Relaxed structures from a DFT study of the reaction N-H* + Hf(NMe2)4 → N-Hf(NMe2)3* + HNMe2 (first ligand exchange) on θ-TaN(0001), with a full layer of NH in the places of the next N

They can include metastable forms and reference structures, such as a clean host or a free molecule. Learned potentials proposed many of the starting structures, and made any amorphous part.

A slab (C6H29HfN51Ta48, net moment 0.2 μB), relaxed in r2SCAN+rVV10 with the first 36 atoms held:
135
Lattice="10.1499 0 0 -5.0749 8.79 0 0 0 30" pbc="T T F"
Ta 0 0 6
Ta 5.075 0 6
Ta 2.537 1.465 6
Ta 7.612 1.465 6
Ta 0 2.93 6
Ta 5.075 2.93 6
Ta -2.537 4.395 6
Ta 2.537 4.395 6
Ta 0 5.86 6
Ta 5.075 5.86 6
Ta -2.537 7.325 6
Ta 2.537 7.325 6
N 3.383 0 7.44
N 8.458 0 7.44
N 0.846 1.465 7.44
N 5.921 1.465 7.44
N -1.692 2.93 7.44
N 3.383 2.93 7.44
N 0.846 4.395 7.44
N 5.921 4.395 7.44
N -1.692 5.86 7.44
N 3.383 5.86 7.44
N -4.229 7.325 7.44
N 0.846 7.325 7.44
Ta 0 0 8.88
Ta 5.075 0 8.88
Ta 2.537 1.465 8.88
Ta 7.612 1.465 8.88
Ta 0 2.93 8.88
Ta 5.075 2.93 8.88
Ta -2.537 4.395 8.88
Ta 2.537 4.395 8.88
Ta 0 5.86 8.88
Ta 5.075 5.86 8.88
Ta -2.537 7.325 8.88
Ta 2.537 7.325 8.88
N 3.384 0 10.312
N 8.458 0.001 10.315
N 0.844 1.465 10.314
N 5.921 1.465 10.316
N -1.692 2.93 10.316
N 3.384 2.93 10.314
N 0.846 4.394 10.314
N 5.921 4.394 10.316
N -1.692 5.859 10.313
N 3.385 5.859 10.314
N 0.847 7.326 10.311
N 5.92 7.325 10.315
Ta 0.001 0 11.768
Ta 2.536 1.465 11.767
Ta 7.612 1.465 11.772
Ta -0.003 2.933 11.771
Ta 5.075 2.928 11.769
Ta -2.537 4.395 11.775
Ta 2.537 4.396 11.767
Ta 0 5.862 11.764
Ta 5.079 5.859 11.771
Ta -2.536 7.325 11.768
Ta 2.538 7.324 11.767
Ta -0.002 8.787 11.769
N 0.849 1.472 13.175
N 5.916 1.453 13.179
N -1.695 2.941 13.185
N 3.377 2.925 13.172
N 0.84 4.401 13.169
N 5.93 4.395 13.182
N -1.691 5.863 13.165
N 3.389 5.863 13.177
N -4.222 7.324 13.174
N 0.848 7.325 13.171
N -1.694 8.787 13.175
N 3.38 8.786 13.174
Ta 7.597 1.447 14.645
Ta 2.534 1.466 14.626
Ta 5.061 2.903 14.629
Ta 0.005 2.957 14.647
Ta 2.518 4.396 14.639
Ta -0.005 5.866 14.638
Ta 5.096 5.874 14.646
Ta 2.546 7.322 14.624
Ta 0.001 8.789 14.647
Ta 5.079 8.78 14.63
Ta -2.513 4.437 14.681
Ta -2.53 7.317 14.656
N 8.461 0.007 15.866
N 0.83 1.457 15.865
N 5.924 1.473 15.863
N 3.389 2.932 15.858
N 8.454 2.901 15.873
N 0.861 4.384 15.854
N 5.891 4.357 15.857
N 3.395 5.842 15.864
N -1.685 5.868 15.896
N 0.835 7.318 15.949
N 5.897 7.349 15.861
N -1.686 8.76 15.95
H 3.138 0.458 16.809
H 1.424 7.367 16.783
H 8.491 0.062 16.877
H 5.872 1.401 16.872
H 0.79 1.474 16.878
H 8.453 2.898 16.886
H 3.398 2.977 16.869
H 5.849 4.238 16.86
H 0.732 4.586 16.853
H 3.437 5.789 16.874
H -4.25 7.419 16.869
Hf -0.902 7.086 17.533
H 6.44 5.684 17.701
H 4.517 2.091 18.462
N 0.238 5.565 18.471
H 2.224 6.272 18.451
N 4.943 0.005 18.568
H 3.096 1.029 18.653
H 6.742 1.14 18.727
H -1.534 4.444 18.669
H 2.075 4.526 18.669
C 6.482 6.083 18.71
H -0.044 3.49 18.79
H 1.874 8.174 18.773
C 4.15 1.156 18.93
C 1.609 5.498 18.918
H 5.532 6.613 18.914
N -2.518 6.944 18.85
C -0.509 4.46 19.045
C 6.282 0.193 19.076
H 6.514 5.238 19.42
H 4.16 1.34 20.018
H 1.702 5.624 20.008
H -0.556 4.512 20.144
H 6.308 0.234 20.178
C -2.454 7.408 20.226
H -1.534 7.957 20.413
H -3.31 8.055 20.48
H -2.485 6.557 20.925

A slab (C6H29HfN51Ta48, net moment 0.6 μB), relaxed in r2SCAN+rVV10 with the first 36 atoms held:
135
Lattice="10.1499 0 0 -5.0749 8.79 0 0 0 30" pbc="T T F"
Ta 0 0 6
Ta 5.075 0 6
Ta 2.537 1.465 6
Ta 7.612 1.465 6
Ta 0 2.93 6
Ta 5.075 2.93 6
Ta -2.537 4.395 6
Ta 2.537 4.395 6
Ta 0 5.86 6
Ta 5.075 5.86 6
Ta -2.537 7.325 6
Ta 2.537 7.325 6
N 3.383 0 7.44
N 8.458 0 7.44
N 0.846 1.465 7.44
N 5.921 1.465 7.44
N -1.692 2.93 7.44
N 3.383 2.93 7.44
N 0.846 4.395 7.44
N 5.921 4.395 7.44
N -1.692 5.86 7.44
N 3.383 5.86 7.44
N -4.229 7.325 7.44
N 0.846 7.325 7.44
Ta 0 0 8.88
Ta 5.075 0 8.88
Ta 2.537 1.465 8.88
Ta 7.612 1.465 8.88
Ta 0 2.93 8.88
Ta 5.075 2.93 8.88
Ta -2.537 4.395 8.88
Ta 2.537 4.395 8.88
Ta 0 5.86 8.88
Ta 5.075 5.86 8.88
Ta -2.537 7.325 8.88
Ta 2.537 7.325 8.88
N 3.385 0.001 10.312
N 8.457 0.001 10.315
N 0.845 1.465 10.313
N 5.92 1.465 10.317
N 3.384 2.931 10.315
N 8.457 2.929 10.315
N 0.846 4.394 10.314
N 5.92 4.395 10.316
N -1.692 5.859 10.312
N 3.384 5.859 10.315
N 0.847 7.326 10.313
N 5.92 7.324 10.314
Ta 0.001 -0.001 11.766
Ta 2.538 1.465 11.768
Ta 7.61 1.463 11.771
Ta -0.003 2.932 11.769
Ta 5.074 2.929 11.77
Ta 2.536 4.397 11.769
Ta 7.612 4.394 11.772
Ta 0 5.862 11.765
Ta 5.078 5.86 11.771
Ta -2.535 7.326 11.763
Ta 2.537 7.324 11.771
Ta -0.001 8.787 11.773
N 3.387 0 13.176
N 0.85 1.468 13.174
N 5.913 1.457 13.182
N 3.376 2.928 13.174
N 8.453 2.936 13.18
N 0.84 4.399 13.171
N 5.929 4.4 13.182
N -1.692 5.859 13.159
N 3.384 5.867 13.18
N -4.22 7.322 13.168
N 0.845 7.324 13.179
N 3.383 8.782 13.175
Ta 7.595 1.441 14.639
Ta 2.537 1.468 14.627
Ta 5.06 2.914 14.633
Ta 0.004 2.95 14.638
Ta 2.514 4.399 14.645
Ta -0.01 5.862 14.639
Ta 5.092 5.881 14.648
Ta -2.523 7.319 14.638
Ta 2.538 7.325 14.635
Ta -5.06 8.771 14.631
Ta 5.078 0 14.665
Ta -2.518 4.431 14.673
N 8.473 0.009 15.859
N 0.832 1.46 15.859
N 5.919 1.496 15.863
N 3.388 2.937 15.866
N 8.452 2.888 15.852
N 0.853 4.381 15.861
N 5.894 4.376 15.867
N 3.385 5.845 15.875
N -1.697 5.853 15.877
N 5.909 7.336 15.854
N -1.686 8.769 15.948
N 0.807 7.297 15.979
H 3.173 0.447 16.828
H 1.383 7.246 16.82
H 8.59 0.036 16.864
H 0.797 1.472 16.871
H 5.887 1.57 16.87
H 8.461 2.843 16.861
H 3.403 2.985 16.877
H 5.878 4.372 16.88
H 0.747 4.493 16.868
H 3.429 5.808 16.887
H -4.022 7.348 16.852
Hf -0.99 7.035 17.544
H 6.886 0.198 17.717
H -1.886 4.12 18.209
H -0.359 3.257 18.494
N -2.841 7.385 18.506
H 0.75 0.115 18.576
N -0.257 5.378 18.597
C 6.48 0.217 18.726
H 2.434 0.693 18.654
H 6.769 5.362 18.693
C -0.964 4.135 18.793
H 5.403 6.485 18.772
N 0.131 8.34 18.791
H 6.421 1.276 19.043
H 1.63 4.524 19.046
C -3.313 8.674 18.961
C 6.465 6.345 19.053
H 1.522 6.286 19.253
C 0.97 5.352 19.366
H 2.148 8.542 19.401
H -1.234 3.981 19.851
H -3.382 8.724 20.06
H 6.497 6.32 20.155
C -0.298 8.345 20.184
H -1.212 7.768 20.322
H 0.782 5.199 20.441
H 4.597 0.579 20.549
H 0.474 7.907 20.836

A slab (C6H29HfN51Ta48, net moment 0.6 μB), relaxed in r2SCAN+rVV10 with the first 36 atoms held:
135
Lattice="10.1499 0 0 -5.0749 8.79 0 0 0 30" pbc="T T F"
Ta 0 0 6
Ta 5.075 0 6
Ta 2.537 1.465 6
Ta 7.612 1.465 6
Ta 0 2.93 6
Ta 5.075 2.93 6
Ta -2.537 4.395 6
Ta 2.537 4.395 6
Ta 0 5.86 6
Ta 5.075 5.86 6
Ta -2.537 7.325 6
Ta 2.537 7.325 6
N 3.383 0 7.44
N 8.458 0 7.44
N 0.846 1.465 7.44
N 5.921 1.465 7.44
N -1.692 2.93 7.44
N 3.383 2.93 7.44
N 0.846 4.395 7.44
N 5.921 4.395 7.44
N -1.692 5.86 7.44
N 3.383 5.86 7.44
N -4.229 7.325 7.44
N 0.846 7.325 7.44
Ta 0 0 8.88
Ta 5.075 0 8.88
Ta 2.537 1.465 8.88
Ta 7.612 1.465 8.88
Ta 0 2.93 8.88
Ta 5.075 2.93 8.88
Ta -2.537 4.395 8.88
Ta 2.537 4.395 8.88
Ta 0 5.86 8.88
Ta 5.075 5.86 8.88
Ta -2.537 7.325 8.88
Ta 2.537 7.325 8.88
N 3.384 -0.001 10.315
N 8.458 0.001 10.316
N 0.844 1.465 10.313
N 5.922 1.465 10.316
N -1.692 2.929 10.316
N 3.384 2.929 10.312
N 0.844 4.395 10.311
N 5.922 4.394 10.315
N -1.693 5.86 10.314
N 3.383 5.861 10.314
N -4.229 7.324 10.314
N 0.847 7.327 10.313
Ta 0.001 0 11.77
Ta 5.074 0.004 11.77
Ta 2.535 1.465 11.768
Ta 7.614 1.465 11.773
Ta 0.003 2.93 11.771
Ta 5.075 2.929 11.773
Ta -2.536 4.395 11.769
Ta 2.536 4.393 11.763
Ta 0 5.861 11.766
Ta 5.074 5.856 11.767
Ta -2.539 7.328 11.768
Ta 2.538 7.324 11.768
N 3.383 0.009 13.174
N 0.846 1.466 13.179
N 5.917 1.474 13.183
N -1.68 2.929 13.182
N 3.38 2.926 13.162
N 0.846 4.397 13.171
N 5.915 4.386 13.178
N -1.687 5.864 13.174
N 3.38 5.852 13.167
N 0.844 7.324 13.175
N 5.914 7.324 13.175
N 3.389 8.789 13.179
Ta 5.062 0.007 14.634
Ta 7.639 1.468 14.649
Ta -2.511 4.395 14.635
Ta 2.538 4.381 14.637
Ta 5.05 5.847 14.63
Ta -0.003 5.867 14.622
Ta -2.53 7.346 14.64
Ta 2.551 7.308 14.643
Ta -5.073 8.786 14.633
Ta 2.534 1.474 14.658
Ta -0.001 2.934 14.65
Ta 5.025 2.928 14.679
N 5.955 4.407 15.849
N 8.454 0.002 15.873
N 5.947 1.453 15.87
N 3.374 2.933 15.884
N 8.448 2.933 15.871
N 0.878 4.386 15.946
N -1.702 5.865 15.857
N 3.387 5.876 15.857
N 0.858 7.335 15.868
N 5.926 7.297 15.857
N -1.668 8.775 15.858
N 0.85 1.486 15.972
H 0.483 1.075 16.831
H 0.558 4.899 16.767
H 3.48 0.041 16.865
H 5.948 1.456 16.884
H -1.627 2.937 16.881
H 5.986 4.415 16.859
H 3.32 5.704 16.862
H -1.767 5.868 16.866
H 5.868 7.175 16.859
H 0.878 7.383 16.88
H 3.322 8.778 16.884
Hf 1.91 2.974 17.542
H -3.302 8.459 17.735
H 4.797 3.429 18.129
H -0.298 5.376 18.286
H -1.762 4.387 18.445
H 5.001 5.172 18.465
N 0.075 3.311 18.606
N 3.01 4.435 18.566
C 4.435 4.261 18.739
C -2.955 8.742 18.725
N 2.409 1.364 18.793
C -0.716 4.501 18.798
H 8.543 2.062 18.979
H -2.068 8.123 18.957
H -0.023 1.303 19.243
H 3.054 6.443 19.237
C -0.573 2.239 19.338
H 1.475 5.643 19.349
C 2.547 5.484 19.447
H -3.724 8.441 19.46
H 4.692 4.046 19.789
H -0.787 4.774 19.864
C 2.804 1.667 20.162
H 2.962 2.734 20.304
H 3.728 1.136 20.441
H -0.661 2.465 20.413
H 2.75 5.251 20.506
H 2.026 1.347 20.875
